First-principles data

Within r2SCAN, KRb2Bi (No. 216) (remark: doubtful: the cell and its end members may not have kept one structure) is found to have a Rb3Bi–K3Bi mixing energy (Fm-3m endmembers as reference) of -8.647 meV atom⁻¹.